First-principles data

| Crystal | Symmetry | Method | Remark | Energy of mixing from Rb2K4SbBi and Rb2K4AsBi in the P-6m2 structure [meV/atom] |
|---|---|---|---|---|
| ordered Rb2K4Sb0.5As0.5Bi | Imm2, No. 44 | r²SCANh | doubtful: it includes the strain energy of another functional's geometry | -0.279 |